DFT results

rhombohedral CoErH6 in R-3m, #166 by r2SCAN shifted to the HSE06 gap → index of refraction at 589 nm for light polarized perpendicular to the c-axis 2.61, c-axis refractive index at 589 nm 2.73
monoclinic Ag3Cl3F2 in Cm, #8 by r2SCAN shifted to the HSE06 gap → n(589 nm) at 34° from the a axis 1.21, refractive index n for 589 nm light polarised at 35° to the c axis 1.25, refractive index nb at 589 nm 1.33
trigonal AtEuNiO6 in P312, #149 by r2SCAN+U shifted to the HSE06 gap → index of refraction at 589 nm for light polarized perpendicular to the c-axis 3.76, c-axis refractive index at 589 nm 3.91
monoclinic FeLi4Ni3O16P4 in Pm, #6 by r2SCAN+U shifted to the HSE06 gap → refractive index nb at 589 nm 1.73, refractive index n for 589 nm light polarised at 16° to the c axis 1.75, n(589 nm) at 16° from the a axis 1.75
Hg2TeO4 in C2/c by r2SCAN+rVV10 shifted to the HSE06 gap → refractive index at 589 nm normal to the ab plane 2.14, refractive index nb at 589 nm 2.22, refractive index at 589 nm for light polarized along a 2.67
C2HCuN4O2 in P212121 by r2SCAN+rVV10 shifted to the HSE06 gap → refractive index at 589 nm for light polarized along a 2.96, refractive index nb at 589 nm 3.28, c-axis refractive index at 589 nm 3.82
KNaTeCl6 in P312 by r2SCAN shifted to the HSE06 gap + spin-orbit coupling → index of refraction at 589 nm for light polarized perpendicular to the c-axis 2.02, c-axis refractive index at 589 nm 2.00
KLa2CuS4 in Cmcm by r2SCAN+rVV10 shifted to the HSE06 gap → refractive index at 589 nm for light polarized along a 2.50, refractive index nb at 589 nm 2.45, c-axis refractive index at 589 nm 2.61
orthorhombic AgH4K3 in Imm2, #44 by r2SCAN shifted to the HSE06 gap → refractive index at 589 nm for light polarized along a 2.00, refractive index nb at 589 nm 1.92, c-axis refractive index at 589 nm 1.98
Sr4FeSbO8 in Cmmm by r2SCAN+U shifted to the HSE06 gap → refractive index at 589 nm for light polarized along a 1.94, refractive index nb at 589 nm 1.99, c-axis refractive index at 589 nm 1.94
monoclinic Cl3CuRb in C2/c, #15 by r2SCAN shifted to the HSE06 gap → n(589 nm) at 44° from the a axis 1.76, refractive index for 589 nm light polarised at an angle of 8° to the b-axis 1.85, refractive index n for 589 nm light polarised at 43° to the c axis 1.94
monoclinic Ba2Fe2LiN3 in C2/c, #15 by r2SCAN shifted to the HSE06 gap → refractive index nb at 589 nm 3.10, refractive index n for 589 nm light polarised at 34° to the c axis 3.04, n(589 nm) at 32° from the a axis 4.18
orthorhombic Ag2Cl5Na in Cmcm, #63 by r2SCAN+rVV10 shifted to the HSE06 gap → refractive index at 589 nm for light polarized along a 1.71, refractive index nb at 589 nm 2.40, c-axis refractive index at 589 nm 0.40
rhombohedral O12Pu3Rb2Zn in R-3m, #166 by r2SCAN shifted to the HSE06 gap → index of refraction at 589 nm for light polarized perpendicular to the c-axis 2.36, c-axis refractive index at 589 nm 2.19
tetragonal AtCsF in I4/mmm, #139 by r2SCAN+rVV10 shifted to the HSE06 gap → index of refraction at 589 nm for light polarized perpendicular to the c-axis 1.79, c-axis refractive index at 589 nm 2.44
monoclinic GaNa3Se3 in P21/c, #14 by r2SCAN+rVV10 shifted to the HSE06 gap → refractive index nb at 589 nm 2.23, n(589 nm) at 56° from the a axis 2.26, refractive index n for 589 nm light polarised at 27° to the c axis 2.28
rhombohedral Ba3O9Sc4 in R-3m, #166 by r2SCAN shifted to the HSE06 gap → index of refraction at 589 nm for light polarized perpendicular to the c-axis 2.03, c-axis refractive index at 589 nm 2.10
triclinic Ag2AuCl8Mn in P-1, #2 by r2SCAN+U shifted to the HSE06 gap → refractive index n for 589 nm light polarised at 41° to the c axis 1.75, n(589 nm) at 39° from the a axis 3.06, refractive index for 589 nm light polarised at an angle of 32° to the b-axis 3.23
Ba3Mn2ZrO9 in P63/mmc by r2SCAN+U shifted to the HSE06 gap → index of refraction at 589 nm for light polarized perpendicular to the c-axis 2.26, c-axis refractive index at 589 nm 2.34
orthorhombic CuKSe in Cmcm, #63 by r2SCAN+rVV10 shifted to the HSE06 gap → refractive index at 589 nm for light polarized along a 1.90, refractive index nb at 589 nm 2.25, c-axis refractive index at 589 nm 2.78
tetragonal KO2PaS in P4mm, #99 by r2SCAN shifted to the HSE06 gap + spin-orbit coupling → index of refraction at 589 nm for light polarized perpendicular to the c-axis 2.06, c-axis refractive index at 589 nm 2.39
triclinic B9Rb4S9 in P-1, #2 by r2SCAN shifted to the HSE06 gap → n(589 nm) at 5° from the a axis 1.98, refractive index for 589 nm light polarised at an angle of 38° to the b-axis 1.99, refractive index n for 589 nm light polarised at 40° to the c axis 2.01
rhombohedral CeFrTe2 in R-3m, #166 by r2SCAN+rVV10 shifted to the HSE06 gap → index of refraction at 589 nm for light polarized perpendicular to the c-axis 2.46, c-axis refractive index at 589 nm 2.35
trigonal Ga3O14SbSi2Sr3 in P321, #150 by r2SCAN shifted to the HSE06 gap → index of refraction at 589 nm for light polarized perpendicular to the c-axis 1.74, c-axis refractive index at 589 nm 1.76